Simulation summary

Q: What does r2SCAN + T-matrix and Boltzmann transport give for Te on C's site in 4H-SiC in P63mc (4H polytype, quasi-cubic (k) C site, charge +2, no free-carrier scattering, 1e20 defects/cm³) (remark: this method missed its lab check on dopants that give free carriers; the defect's scattering is probably a little low)?
A: The mean phonon-defect scattering rate (2 THz) is 2.3 ns⁻¹, the mean phonon-defect scattering rate (3 THz) is 50 ns⁻¹, the mean phonon-defect scattering rate (4 THz) is 540 ns⁻¹, the mean phonon-defect scattering rate (6 THz) is 80 ns⁻¹, the mean phonon-defect scattering rate (8 THz) is 100 ns⁻¹ and the mean phonon-defect scattering rate (12 THz) is 140 ns⁻¹.

Task: estimate the r2SCAN + T-matrix and Boltzmann transport result for C on Ga's site in β-Ga2O3 in C2/m (tetrahedral Ga site, charge +1, C relaxed off the site, no free-carrier scattering, 1e20 defects/cm³) (remark: this method missed its lab check on dopants that give free carriers; the defect's scattering is probably a little low).
Answer: mean phonon-defect scattering rate (1.5 THz) 3.5 ns⁻¹, mean phonon-defect scattering rate (2 THz) 11 ns⁻¹, mean phonon-defect scattering rate (3 THz) 64 ns⁻¹, mean phonon-defect scattering rate (4 THz) 84 ns⁻¹ and mean phonon-defect scattering rate (6 THz) 120 ns⁻¹

Q: What does r2SCAN + T-matrix and Boltzmann transport give for a Fe dopant on an In site in ZnInGaO4 in R3m (ordered structure, neutral charge state, 5 unpaired electrons, defect concentration 1×10²⁰ cm⁻³) (remark: this method missed its lab check; leaves out scattering by the defect's spin or reorientation; the real, disordered material conducts heat much less well)?
A: The mean phonon-defect scattering rate (0.5 THz) is 0.0069 ns⁻¹, the mean phonon-defect scattering rate (1 THz) is 0.11 ns⁻¹, the mean phonon-defect scattering rate (1.5 THz) is 0.55 ns⁻¹, the mean phonon-defect scattering rate (2 THz) is 1.4 ns⁻¹, the mean phonon-defect scattering rate (3 THz) is 20 ns⁻¹ and the mean phonon-defect scattering rate (4 THz) is 16 ns⁻¹.